Computed values

r²SCAN run on LaIn2O4 (Cmcm, No. 63) finished: Debye temperature ΘD from the average sound velocity = 348.1 K